DFT results

formula; system; functional; molybdenum-fluorine distance in the transition-state geometry, for the bond that forms [Å]; Mo–F separation at the saddle point (shortest of 3 bonds broken in the reaction) [Å]; length of the longest of 3 scissile Mo-F bonds in the transition-state geometry [Å]; ω_imag at the TS, lower bound on its absolute value [cm⁻¹]
Mo(110) with 0.9×10¹⁴ F/cm² on its terrace; etch step *MoF2 + *F → MoF3(g) (the Mo is an adatom, and takes F from the terrace), cell area 1.12 nm²; r²SCAN+rVV10; 2.21; 2.80; 4.98; 92